compound & space group & system & functional & E$_{form}$ [eV/atom] & measured \\
\hline
BaMgTe$_{2}$ & I4/mcm & - & r2SCAN+rVV10 & -1.52 & - \\
CuCo$_{3}$Os$_{4}$O$_{12}$ & Im$\bar{3}$ & - & DFT (r2SCAN) & -0.92 & - \\
LiTcO(PO$_{4}$) & Cmme & - & DFT (r2SCAN) & -2.08 & - \\
BaCaThO$_{4}$ & Pmc2$_{1}$ & - & DFT (r2SCAN) & -3.42 & - \\
ScZr$_{7}$Co$_{16}$In$_{8}$ & I4mm & - & DFT (r2SCAN) & -0.24 & - \\
BiOsS & P2$_{1}$/c & - & r2SCAN+rVV10 & -0.13 & - \\
Eu$_{2}$BeH$_{6}$ & C2 & - & DFT (r2SCAN) & -0.49 & - \\
AlSi$_{3}$P & Cc & - & r2SCANh & -0.09 & - \\
K$_{2}$Ti$_{3}$O$_{7}$ & P2$_{1}$/m & - & r2SCAN+rVV10 & -3.09 & - \\
K2CrMoO2F4 & C2/m & - & DFT (PBE) & -2.21 & - \\
CdGa$_{2}$GeN$_{4}$ & I$\bar{4}$ & - & r2SCANh & -0.31 & - \\
LiMnAlH$_{7}$ & P1 & non-spin-polarized & DFT (r2SCAN) & -0.12 & - \\
Rb2MoO2S2 & C2/c & - & r2SCAN+rVV10 & -1.73 & - \\
ordered Cs$_{0.5}$Na$_{0.5}$H & P3$_{1}$21 & - & DFT (r2SCAN) & -0.25 & - \\
Cs$_{3}$PdPb$_{5}$Te & P2$_{1}$/m & - & r2SCAN+rVV10 & -0.53 & - \\
Li9Mn2P4Cl & I4/m & - & r2SCAN+rVV10 & -0.90 & - \\
CuBr$_{2}$ & C2/m & - & r2SCAN+rVV10 & -0.42 & formation enthalpy -141.8 kJ/mol, or -0.4899 eV/atom (monoclinic) \\
ScTaC$_{2}$ & R$\bar{3}$m & - & DFT (PBE) & -0.69 & - \\
Cs$_{2}$NaGaP$_{2}$ & Ibam & - & HSEsol & -0.54 & - \\
SrCaMn$_{2}$O$_{2}$S$_{2}$ & P3m1 & - & DFT (r2SCAN) & -2.17 & - \\
Rb$_{2}$NaAgTe$_{2}$ & Pccm & - & DFT (PBE) & -0.81 & - \\
Gd$_{2}$NiSi$_{2}$ & Cmcm & - & DFT (r2SCAN) & -0.79 & - \\
Sc$_{2}$MgZn$_{2}$ & P4/mbm & - & DFT (PBE) & -0.29 & - \\
PtXeF$_{6}$ & P$\bar{1}$ & - & DFT (r2SCAN) & -1.11 & - \\